Computed values

| formula | case | method | remark | relative decrease in lattice thermal conductivity κL at 300 K [%] | 1/κ_defective − 1/κ_pristine at 300 K [m K/kW] |
|---|---|---|---|---|---|
| beta-SiC | I replacing C, charge state +3, free-carrier scattering neglected, defect concentration 1 × 10²⁰ cm⁻³ | HSE06 (partly with r2SCAN force constants) + T-matrix and Boltzmann transport | the same calculation in r2SCAN missed its lab check on dopants that give free carriers; the defect's scattering is probably a little low; may not be converged in the phonon mesh; from a small supercell, whose images affect the defect strongly | 68 | 3.9 |